| Crystal | Symmetry | Method | Remark | Result |
|---|---|---|---|---|
| trigonal AsTeI | P-3m1 | r2SCAN+rVV10 with independent particles and HSE06's gap, where absorption reaches 1 per μm | by direct transitions alone, 0.18 eV above the indirect gap | photon energy at α = 1 × 10⁴ cm⁻¹ 1.50 eV |
| orthorhombic hafnium nickel phosphide (HfNiP) | Pnma | r2SCAN | - | theoretical density 10.84 g/cc; E_hull (compound itself excluded from the hull) 47 meV per atom; cohesive energy of the solid 5.91 eV/atom; DOS at the Fermi level 0.44 per eV per atom |
| tetragonal sodium calcium indium selenide (NaCaIn2Se4) | I-4m2 | r2SCAN+rVV10 | - | ΔHf -1.18 eV/atom |
| hexagonal lithium barium nitride (LiBa3N) | P63/mmc | r2SCAN+rVV10 | - | volume 40.0 Å³/atom |
| SbSe2 | P-3m1 | PBEsol | - | logarithmically averaged phonon energy ħω_log 7.3 meV; defect-free London length λL 60 nm; coherence length ξ of the defect-free superconductor 53 nm; relative width of the superconducting gap distribution on the Fermi surface 39 %; λ × mean-squared phonon energy 137 meV² |
| hexagonal thorium iridium antimonide (ThIrSb) | P63mc | phonons alone in r2SCAN, at 300 K | - | 300 K mean free path of conduction electrons 7.0 nm |
| orthorhombic rubidium copper oxide (RbCuO) | Pnma | r2SCAN+rVV10 | - | net spin moment 0.00 μB per atom |
| cubic nickel gallium silicide (NiGaSi) | F-43m | a learned potential, harmonic, on a structure that the potential relaxed and DFT didn't | - | lowest Γ-point optical phonon frequency from a machine-learned potential (negative if imaginary) 222 cm-1; highest Γ-point phonon frequency without LO-TO splitting (machine-learning potential) 284 cm-1; MLIP-predicted frequency of the softest cell-doubling mode (negative for an unstable mode) 87 cm-1; MLIP minimum phonon frequency ω_min (negative if imaginary, otherwise 0) 0 cm-1; phonon ω_max (MLIP) 315 cm-1; average phonon frequency from a machine-learning interatomic potential 216 cm-1 |